| formula | theory | remark | result |
|---|---|---|---|
| Mo(321) with adsorbed SiH₂ | rev-vdW-DF2 | some starts fell apart, so it may be short-lived | shortest Si–Mo bond length between adsorbate and surface 2.53 Å; shortest H–Mo bond length between adsorbate and surface 1.83 Å; longest Si–H bond in the adsorbed species 1.75 Å |
| surface-bound SiH₃OH on silicon-terminated Mo₃Si(110) | rev-vdW-DF2 | - | shortest Si–Mo bond length between adsorbate and surface 2.67 Å; minimum Si(ads)-Si(surf) bond distance 2.76 Å; shortest H–Mo bond length between adsorbate and surface 1.81 Å; internal O-H bond length of the adsorbate 0.97 Å; internal O-Si bond length of the adsorbate 1.66 Å; longest Si–H bond in the adsorbed species 1.72 Å |